Relaxed structures from a DFT study of As on Al's site in AlN (P63mc)

They can include metastable forms and reference structures, such as a clean host or a free molecule. Learned potentials proposed many of the starting structures, and made any amorphous part.

A periodic cell (Al79AsN80, charge +1, net moment 1 μB), relaxed in HSE06:
160
Lattice="-12.4285 0 0 6.2142 -5.3817 9.9579 -1.5536 13.4542 0" pbc="T T T"
Al -12.42 1.802 0.01
Al -9.321 1.793 0.005
Al -6.222 1.806 0.012
Al -3.107 1.808 0.018
Al -10.873 4.487 0.01
Al -7.769 4.486 0.007
Al -4.662 4.488 0.007
Al -1.553 4.487 0.007
Al -12.427 7.177 0.011
Al -9.323 7.177 0.011
Al -6.216 7.169 0.008
Al -3.106 7.169 0.008
Al -4.661 9.835 0.01
Al -10.875 9.868 0.005
Al -7.77 9.866 0.01
Al -1.551 9.865 0.01
Al -12.422 12.561 0.009
Al -9.327 12.562 0.008
Al -6.249 12.589 0.024
Al -3.072 12.588 0.024
N -10.876 -0.898 1.905
N -7.765 -0.898 1.904
N -4.657 -0.895 1.904
N -1.557 -0.897 1.903
N -9.32 1.787 1.902
N -6.213 1.794 1.908
N -3.107 1.796 1.91
N -0.001 1.788 1.904
N -10.874 4.482 1.915
N -7.764 4.485 1.905
N -4.66 4.486 1.907
N -1.557 4.486 1.906
N -9.322 7.176 1.918
N -6.213 7.179 1.907
N -3.108 7.179 1.907
N 0.002 7.176 1.918
N -10.874 9.87 1.905
N -7.766 9.869 1.906
N -4.661 9.876 1.894
N -1.555 9.869 1.906
Al -10.874 0.896 2.495
Al -7.766 0.896 2.495
Al -4.661 0.903 2.503
Al -1.555 0.901 2.501
Al -9.313 3.58 2.483
Al -6.212 3.589 2.497
Al -3.109 3.591 2.498
Al -0.007 3.582 2.485
Al -10.875 6.274 2.495
Al -7.764 6.277 2.491
Al -4.661 6.279 2.495
Al -1.557 6.278 2.491
Al -9.322 8.976 2.49
Al -6.215 8.971 2.495
Al -3.106 8.972 2.495
Al 0.001 8.976 2.49
Al -10.874 11.663 2.495
Al -7.769 11.661 2.499
Al -4.661 11.664 2.505
Al -1.552 11.661 2.499
N -9.32 -1.791 4.395
N -6.211 -1.793 4.395
N -3.109 -1.795 4.396
N -0.002 -1.791 4.395
N -7.762 0.892 4.393
N -4.66 0.897 4.398
N -1.559 0.891 4.394
N 1.553 0.895 4.395
N -9.307 3.574 4.379
N -6.212 3.588 4.398
N -3.109 3.588 4.399
N -0.015 3.574 4.38
N -7.768 6.278 4.399
N -4.661 6.279 4.396
N -1.554 6.279 4.399
N 1.553 6.266 4.421
N -9.322 8.975 4.396
N -6.213 8.971 4.394
N -3.109 8.972 4.394
N 0.001 8.976 4.395
Al 1.554 4.437 4.934
Al -9.314 7.183 4.941
Al -0.008 7.184 4.941
Al -7.764 -0.897 4.984
Al -4.66 -0.895 4.989
Al -1.557 -0.898 4.988
Al 1.553 -0.897 4.984
Al -9.316 1.781 4.98
Al -6.213 1.792 4.985
Al -3.108 1.793 4.986
Al -0.005 1.781 4.981
Al -7.766 4.478 4.977
Al -4.661 4.485 4.984
Al -1.555 4.479 4.978
Al -6.21 7.177 4.979
Al -3.111 7.178 4.979
Al -7.762 9.872 4.981
Al -4.661 9.868 4.988
Al -1.558 9.872 4.981
Al 1.554 9.876 4.98
N 1.554 4.281 6.825
N -6.205 -3.579 6.883
N -3.108 -3.59 6.886
N -0.008 -3.578 6.882
N 3.108 -3.578 6.885
N -7.759 -0.906 6.885
N -4.657 -0.894 6.888
N -1.563 -0.905 6.886
N 1.552 -0.903 6.884
N -6.211 1.793 6.887
N -3.108 1.795 6.887
N -0.017 1.755 6.882
N 3.124 1.755 6.882
N -7.774 4.484 6.885
N -4.66 4.487 6.886
N -1.547 4.486 6.885
N -9.297 7.225 6.888
N -6.215 7.177 6.881
N -3.107 7.179 6.882
N -0.025 7.227 6.888
As 1.553 6.277 7.445
Al -6.204 -1.786 7.478
Al -3.111 -1.797 7.479
Al -0.007 -1.784 7.475
Al 3.109 -1.779 7.475
Al -7.753 0.881 7.477
Al -4.659 0.899 7.478
Al -1.568 0.881 7.478
Al 1.553 0.887 7.471
Al -0.035 3.527 7.475
Al 3.142 3.526 7.475
Al -6.209 3.584 7.474
Al -3.111 3.585 7.474
Al -7.734 6.265 7.483
Al -4.66 6.279 7.472
Al -1.588 6.267 7.483
Al -6.211 8.972 7.475
Al -3.109 8.974 7.475
Al -0.009 9.036 7.49
Al 3.116 9.034 7.49
N -4.662 -4.486 9.373
N -1.551 -4.484 9.373
N 1.553 -4.472 9.377
N 4.66 -4.473 9.376
N -6.212 -1.79 9.378
N -3.108 -1.794 9.379
N -0.001 -1.789 9.374
N 3.107 -1.789 9.374
N -4.66 0.9 9.381
N -1.558 0.898 9.379
N 1.553 0.9 9.373
N 4.664 0.899 9.379
N -6.215 3.59 9.376
N -3.106 3.591 9.376
N -0.001 3.59 9.37
N 3.108 3.59 9.37
N -7.771 6.282 9.372
N -4.66 6.281 9.371
N -1.55 6.282 9.372
N 1.553 6.307 9.36

A periodic cell (Al79AsN80), relaxed in HSE06:
160
Lattice="-12.4285 0 0 6.2142 -5.3817 9.9579 -1.5536 13.4542 0" pbc="T T T"
Al -6.213 1.789 0.002
Al -3.109 1.772 0.021
Al -4.662 4.479 0.001
Al -3.112 7.18 0.004
Al -7.75 9.878 0.012
Al -1.573 9.877 0.011
Al -12.433 12.555 0.003
Al -9.319 12.555 0.004
Al -4.662 9.84 0.151
N -4.662 11.659 0.237
Al -6.238 12.569 0.155
Al -3.087 12.569 0.154
N -10.862 -0.903 1.902
N -7.782 -0.902 1.904
N -9.322 1.785 1.892
N -6.223 1.811 1.903
N -3.108 1.789 1.921
N 0.008 1.804 1.894
N -10.872 4.48 1.88
N -7.771 4.48 1.88
N -4.662 4.484 1.902
N -1.555 4.476 1.886
N -9.316 7.179 1.881
N -6.224 7.159 1.896
N -3.099 7.159 1.9
N -0.006 7.177 1.885
N -10.876 9.868 1.891
N -7.761 9.87 1.911
N -1.562 9.869 1.91
N -4.77 -0.834 2.04
N -1.447 -0.835 2.038
N -4.661 9.737 2.036
Al -4.662 11.659 2.284
Al -10.874 6.279 2.431
Al -10.877 0.892 2.484
Al -7.766 0.893 2.488
Al -4.68 0.928 2.546
Al -1.537 0.927 2.544
Al -9.316 3.577 2.459
Al -6.22 3.595 2.487
Al -3.109 3.587 2.49
Al -0.001 3.587 2.464
Al -7.768 6.266 2.464
Al -4.662 6.28 2.488
Al -1.556 6.264 2.468
Al -6.233 8.936 2.54
Al -3.09 8.937 2.542
Al -9.321 8.976 2.468
Al -0.002 8.976 2.469
Al -10.876 11.66 2.493
Al -7.802 11.659 2.546
Al -1.522 11.658 2.544
N -3.108 -1.797 4.341
N 1.554 6.276 4.323
N -9.323 -1.795 4.397
N -6.238 -1.808 4.435
N 0.022 -1.809 4.433
N -7.769 0.896 4.395
N -4.664 0.923 4.435
N -1.552 0.923 4.433
N 1.552 0.896 4.39
N -9.315 3.582 4.36
N -6.219 3.592 4.392
N -3.108 3.595 4.394
N -0.005 3.586 4.365
N -7.766 6.268 4.365
N -4.663 6.28 4.394
N -1.557 6.268 4.368
N -9.329 8.973 4.367
N -6.239 8.952 4.429
N -3.084 8.952 4.429
N 0.006 8.972 4.368
Al -4.647 -0.907 4.94
Al -1.568 -0.908 4.939
Al 1.555 4.483 4.876
Al -9.323 7.173 4.879
Al 0.001 7.172 4.88
Al -4.661 9.878 4.937
Al -7.776 -0.896 4.995
Al 1.558 -0.896 4.994
Al -9.324 1.794 4.969
Al -6.222 1.8 4.993
Al -3.108 1.806 5.002
Al 0.007 1.8 4.985
Al -7.773 4.483 4.966
Al -4.663 4.485 4.978
Al -1.551 4.483 4.968
Al -6.221 7.165 4.985
Al -3.103 7.164 4.986
Al -7.781 9.856 4.995
Al -1.542 9.856 4.996
Al 1.552 9.864 4.97
N 1.554 4.5 6.773
N -9.338 7.164 6.777
N 0.017 7.163 6.779
N -6.23 -3.607 6.894
N -3.107 -3.595 6.865
N 0.014 -3.607 6.894
N 3.106 -3.601 6.878
N -7.778 -0.896 6.893
N -4.662 -0.901 6.866
N -1.55 -0.901 6.865
N 1.56 -0.896 6.891
N -6.225 1.8 6.891
N -3.105 1.802 6.898
N 0.014 1.808 6.885
N 3.099 1.807 6.875
N -7.78 4.489 6.874
N -4.663 4.484 6.881
N -1.543 4.488 6.876
N -6.227 7.164 6.885
N -3.096 7.164 6.886
Al -3.106 -1.798 7.445
Al -6.214 -1.796 7.456
Al -0.001 -1.797 7.458
Al 3.104 -1.801 7.478
Al -7.776 0.899 7.47
Al -4.664 0.892 7.456
Al -1.549 0.892 7.454
Al 1.556 0.896 7.476
Al -6.219 3.592 7.471
Al -3.105 3.593 7.473
Al -0.004 3.59 7.475
Al 3.111 3.589 7.472
Al -7.769 6.271 7.476
Al -4.662 6.276 7.471
Al -1.554 6.27 7.477
As 1.554 6.273 7.499
Al -6.211 8.967 7.461
Al -3.111 8.967 7.463
Al 0.007 8.969 7.483
Al 3.098 8.969 7.481
N -4.662 -4.49 9.364
N -1.552 -4.489 9.366
N 1.557 -4.514 9.376
N 4.653 -4.515 9.374
N -6.219 -1.8 9.358
N -3.106 -1.799 9.354
N 0.004 -1.801 9.361
N 3.103 -1.813 9.375
N -4.664 0.899 9.363
N -1.547 0.898 9.357
N 1.555 0.895 9.372
N 4.651 0.898 9.367
N -6.227 3.599 9.37
N -3.097 3.601 9.371
N 0.022 3.604 9.369
N 3.083 3.603 9.367
N -7.795 6.289 9.37
N -4.662 6.281 9.366
N -1.529 6.29 9.37
Al -3.107 -3.593 9.949
Al -4.661 -0.903 9.935
Al -1.552 -0.901 9.938
Al 4.656 -0.904 9.946
Al -6.221 1.798 9.942
Al -3.101 1.797 9.936
Al -6.218 -3.595 9.952
Al 0.002 1.797 9.956
Al -4.662 4.489 9.953

A periodic cell (Al79AsN80, charge -1, net moment 1 μB), relaxed in HSE06:
160
Lattice="-12.4285 0 0 6.2142 -5.3817 9.9579 -1.5536 13.4542 0" pbc="T T T"
Al -12.445 1.787 0.027
Al -10.881 4.476 0.006
Al -12.421 7.184 0.003
Al -9.318 7.161 0.006
Al -4.653 9.879 0.002
Al -6.202 12.557 0.008
Al -3.102 12.575 0.023
As -12.723 12.733 0.147
N -7.773 -0.907 1.91
N -4.657 -0.896 1.905
N -1.554 -0.906 1.927
N -9.348 1.772 1.898
N -6.224 1.782 1.895
N -3.101 1.79 1.898
N 0.005 1.804 1.931
N -10.879 4.484 1.906
N -7.77 4.471 1.89
N -4.659 4.478 1.882
N -1.555 4.489 1.893
N -9.321 7.167 1.903
N -6.21 7.172 1.89
N -3.103 7.181 1.885
N 0.003 7.189 1.902
N -10.87 9.874 1.906
N -7.766 9.866 1.902
N -4.657 9.871 1.902
N -1.544 9.898 1.893
Al -7.783 0.882 2.495
Al -4.661 0.897 2.486
Al -1.546 0.893 2.509
Al -9.327 3.577 2.483
Al -6.213 3.577 2.47
Al -3.104 3.586 2.479
Al -0.007 3.597 2.504
Al -10.878 6.279 2.489
Al -7.764 6.269 2.472
Al -4.654 6.274 2.466
Al -1.551 6.284 2.477
Al -9.323 8.966 2.482
Al -6.211 8.968 2.477
Al -3.097 8.976 2.475
Al 0.006 8.99 2.497
Al -7.767 11.664 2.489
Al -4.665 11.663 2.502
Al -10.888 0.923 2.629
Al -10.838 11.638 2.605
Al -1.581 11.656 2.627
N 1.57 -0.907 2.69
N -6.195 -1.789 4.387
N -3.121 -1.788 4.396
N -7.771 0.896 4.402
N -4.659 0.898 4.391
N -1.553 0.898 4.412
N -9.315 3.598 4.383
N -6.21 3.578 4.366
N -3.102 3.585 4.378
N -0.013 3.609 4.404
N -7.759 6.27 4.372
N -4.653 6.267 4.361
N -1.551 6.28 4.376
N 1.551 6.275 4.385
N -9.313 8.948 4.376
N -6.209 8.97 4.378
N -3.107 8.955 4.369
N 0 8.969 4.401
N -9.21 -1.86 4.508
N -0.099 -1.853 4.514
N 1.551 1.013 4.516
Al 1.564 -0.905 4.766
Al -6.201 7.169 4.942
Al -7.733 -0.899 5.023
Al -4.66 -0.896 4.986
Al -1.583 -0.895 5.029
Al -9.304 1.82 5.025
Al -6.213 1.792 4.977
Al -3.108 1.797 4.985
Al -0.018 1.825 5.03
Al -7.758 4.476 4.952
Al -4.659 4.475 4.956
Al -1.562 4.496 4.984
Al 1.555 4.484 4.981
Al -9.318 7.167 4.954
Al -3.105 7.171 4.957
Al 0 7.172 4.98
Al -1.567 9.835 5.024
Al 1.573 9.833 5.019
Al -7.774 9.869 4.954
Al -4.647 9.869 4.956
N -6.224 -3.586 6.846
N -3.088 -3.584 6.848
N 1.556 -0.899 6.824
N -7.759 4.468 6.845
N -4.661 4.465 6.838
N -9.322 7.176 6.846
N -6.199 7.168 6.832
N -3.093 7.181 6.841
N 0.002 -3.615 6.913
N 3.108 -3.615 6.909
N -7.745 -0.887 6.915
N -4.66 -0.902 6.889
N -1.571 -0.887 6.918
N -6.207 1.792 6.879
N -3.111 1.795 6.885
N -0.019 1.809 6.92
N 3.129 1.806 6.915
N -1.559 4.489 6.886
N 1.56 4.486 6.885
N 0.004 7.165 6.881
Al 0.017 -1.79 7.427
Al 3.095 -1.789 7.425
Al 1.555 0.879 7.426
Al -7.76 6.271 7.373
Al -4.637 6.263 7.445
Al -6.207 8.971 7.37
Al -6.21 -1.806 7.483
Al -3.11 -1.803 7.478
Al -7.755 0.901 7.486
Al -4.659 0.894 7.473
Al -1.562 0.902 7.49
Al -6.204 3.59 7.457
Al -3.114 3.592 7.478
Al -0.001 3.6 7.483
Al 3.117 3.596 7.475
Al -1.56 6.283 7.478
Al 1.564 6.283 7.471
Al -3.111 8.954 7.471
Al 0.002 8.954 7.487
Al 3.114 8.962 7.466
N -4.678 -4.39 9.235
N -7.847 6.247 9.239
N -4.483 6.174 9.258
N -1.563 -4.497 9.372
N 1.554 -4.488 9.383
N 4.654 -4.479 9.364
N -6.219 -1.8 9.383
N -3.113 -1.805 9.378
N 0.002 -1.802 9.352
N 3.107 -1.792 9.351
N -4.661 0.888 9.374
N -1.552 0.888 9.385
N 1.557 0.895 9.351
N 4.67 0.903 9.381
N -6.205 3.591 9.362
N -3.09 3.553 9.377
N 0.009 3.596 9.38
N 3.116 3.598 9.375
N -1.519 6.282 9.377
N 1.565 6.29 9.374
Al -0.007 -3.595 9.947
Al 3.104 -3.58 9.948
Al -1.548 -0.911 9.944
Al 1.554 -0.9 9.932
Al 4.656 -0.897 9.947
Al 0.007 1.793 9.943
Al 3.107 1.795 9.94
Al 4.677 4.487 9.949
Al -3.106 -3.6 9.954
Al -4.639 4.496 9.953
Al -1.555 4.488 9.956
Al -3.109 7.149 9.957

A periodic cell (Al79AsN80, charge -3, net moment 1 μB), relaxed in HSE06:
160
Lattice="-12.4285 0 0 6.2142 -5.3817 9.9579 -1.5536 13.4542 0" pbc="T T T"
Al -9.32 1.784 0.012
Al -10.884 4.457 0.005
Al -9.311 7.131 0.004
Al -6.193 12.568 0.01
Al -3.008 12.569 0.023
Al -12.421 1.752 0.058
As -12.522 13.091 0.342
N -7.774 -0.901 1.915
N -4.661 -0.885 1.909
N -1.56 -0.893 1.94
N -9.316 1.83 1.932
N -6.224 1.783 1.888
N -3.113 1.796 1.897
N -10.882 4.497 1.911
N -7.761 4.49 1.89
N -4.665 4.476 1.877
N -1.57 4.509 1.897
N -9.319 7.159 1.902
N -6.21 7.178 1.879
N -3.116 7.168 1.884
N -0.001 7.183 1.9
N -10.874 9.86 1.894
N -7.77 9.87 1.895
N -4.66 9.876 1.896
N -1.556 9.864 1.898
N -0.046 1.873 1.982
Al -10.907 0.9 2.522
Al -7.791 0.891 2.492
Al -4.665 0.902 2.486
Al -1.552 0.905 2.514
Al -9.324 3.603 2.494
Al -6.22 3.574 2.461
Al -3.104 3.587 2.475
Al -0.019 3.631 2.524
Al -10.88 6.284 2.491
Al -7.759 6.277 2.473
Al -4.664 6.271 2.464
Al -1.558 6.291 2.479
Al -9.326 8.964 2.464
Al -6.213 8.975 2.464
Al -3.106 8.967 2.46
Al 0 8.987 2.491
Al -7.771 11.673 2.474
Al -4.665 11.675 2.485
Al -10.847 11.635 2.568
Al -1.601 11.633 2.595
N 1.544 -0.965 2.691
N -6.217 3.572 4.35
N -3.112 8.95 4.349
N -6.197 -1.784 4.373
N -3.131 -1.783 4.381
N -7.771 0.895 4.402
N -4.663 0.902 4.393
N -1.565 0.902 4.421
N -9.321 3.614 4.391
N -3.101 3.587 4.372
N -0.014 3.633 4.427
N -7.758 6.274 4.364
N -4.661 6.264 4.355
N -1.552 6.284 4.375
N 1.55 6.283 4.386
N -9.317 8.947 4.356
N -6.212 8.969 4.363
N -0.001 8.966 4.398
N -9.211 -1.861 4.49
N -0.119 -1.862 4.506
N 1.545 1 4.465
Al 1.551 -0.912 4.728
Al -4.668 4.467 4.942
Al -3.111 7.174 4.948
Al -7.781 9.872 4.933
Al -4.646 9.874 4.932
Al -7.738 -0.903 5.014
Al -4.666 -0.899 4.985
Al -1.592 -0.897 5.021
Al -9.321 1.817 4.997
Al -6.22 1.791 4.978
Al -3.113 1.802 4.992
Al -0.012 1.825 5.001
Al -7.757 4.48 4.956
Al -1.57 4.505 4.999
Al 1.557 4.499 5
Al -9.314 7.171 4.96
Al -6.207 7.171 4.958
Al -0.002 7.173 4.992
Al -1.574 9.831 5.013
Al 1.573 9.834 5.009
N -6.241 -3.578 6.805
N -3.07 -3.572 6.803
N 1.553 -0.901 6.812
N -4.674 4.44 6.803
N -7.752 4.455 6.827
N -9.319 7.186 6.834
N -6.2 7.172 6.839
N -3.09 7.194 6.813
N 0.004 -3.616 6.902
N 3.106 -3.614 6.898
N -7.747 -0.893 6.907
N -4.663 -0.91 6.889
N -1.574 -0.885 6.911
N -6.21 1.781 6.876
N -3.116 1.798 6.887
N -0.017 1.815 6.903
N 3.121 1.804 6.896
N -1.57 4.496 6.898
N 1.564 4.496 6.899
N 0.003 7.161 6.888
Al -6.206 8.995 7.35
Al 0.014 -1.792 7.415
Al 3.093 -1.792 7.417
Al 1.552 0.878 7.413
Al -4.631 6.246 7.436
Al -7.762 6.261 7.447
Al -6.212 -1.822 7.501
Al -3.11 -1.813 7.49
Al -7.764 0.896 7.477
Al -4.661 0.886 7.475
Al -1.561 0.905 7.479
Al -6.21 3.586 7.455
Al -3.13 3.606 7.498
Al -0.002 3.608 7.481
Al 3.126 3.601 7.487
Al -1.581 6.293 7.506
Al 1.582 6.296 7.502
Al -3.119 8.957 7.459
Al 0.003 8.953 7.483
Al 3.123 8.962 7.467
N -4.655 -4.124 9.125
N -4.297 6.021 9.157
N 4.438 6.099 9.219
N 0.005 -1.806 9.345
N 3.101 -1.792 9.347
N 1.546 0.88 9.341
N -1.557 -4.489 9.355
N 1.557 -4.477 9.378
N 4.654 -4.47 9.357
N -6.241 -1.784 9.396
N -3.084 -1.771 9.387
N -4.663 0.874 9.374
N -1.535 0.886 9.374
N 4.659 0.896 9.374
N -3.071 3.498 9.387
N 3.091 3.542 9.381
N -6.206 3.559 9.356
N 0.008 3.603 9.376
N -1.502 6.304 9.396
N 1.561 6.311 9.395
Al -0.01 -3.602 9.937
Al 3.115 -3.587 9.942
Al -1.536 -0.903 9.943
Al 1.549 -0.909 9.925
Al 4.651 -0.899 9.95
Al 0.009 1.803 9.932
Al 3.094 1.773 9.939
Al -4.632 4.465 9.933
Al -1.568 4.502 9.942
Al 1.574 4.513 9.945
Al 4.664 4.476 9.941
Al -6.211 1.786 9.955
Al -3.163 7.149 9.952
